Simulation summary

Formula	Case	Theory	Remark	Result
gaseous Si(OMe)3(Me-amd)	name: (N,N'-dimethylacetamidinato)trimethoxysilane	ωB97M-V//ωB97X-D3(BJ)	not checked against measurements	vertical ionization energy 8.08 eV; adiabatic ionization energy 7.56 eV
β-Si3N4 (0001) surface with NH2 and NH densities of 6.0 and 6.0 nm⁻², respectively	reaction N-ZrCl3* + NH3 → N-ZrCl2(NH2)* + HCl (co-reactant's ligand exchange; following N-H* + ZrCl4 → N-ZrCl3* + HCl; the grafted Zr is bonded to one N and three NH2 of the surface), 1.50 nm² cell	RPBE//r2SCAN+rVV10	r2SCAN+rVV10 missed its lab check on barriers; the saddle may be that of another motion	activation barrier (largest rise from a minimum to a saddle) 1.52 eV; transition-state energy (relative to the separated reactants) 1.32 eV
NH2/H-terminated GaN(10-10) (one NH2 on each top-layer Ga, one H on each top-layer N)	surface N atom (bonded to 2 H and Ga, and to Hf of the adsorbate; 0.1 Å above the adsorbate-free surface's top heavy atom; one of 2 alike) beside intact adsorbed HfCl4, coverage 1.01 per nm²	PBEsol ΔSCF on r2SCAN+rVV10 geometries	its lab check passed, but had no case like this	core-level N 1s binding energy (from the vacuum level of the adsorbate-free surface, calibrated to one measured line) 402.66 eV; core-level N 1s binding-energy shift (relative to the substrate's own line) 1.42 eV
clean β-Ga2O3(010) surface	surface Ga atom (bonded to 5 O; 1.7 Å below the adsorbate-free surface's top heavy atom) beside reacted AlMe2Cl (split into CH3AlCl (on Ga and O) and CH3 (on Ga)), coverage 0.73 per nm²	r2SCAN ΔSCF on r2SCAN+rVV10 geometries	its lab check passed, but had no case like this; the surface is metastable, as it has a lower form; other products may be lower	core-level Ga 2p3/2 binding-energy shift (relative to the substrate's own line) 0.48 eV; initial-state part of the Ga 2p3/2 shift (relative to the substrate's own line) 0.51 eV; final-state (screening) part of the Ga 2p3/2 shift (relative to the substrate's own line) -0.03 eV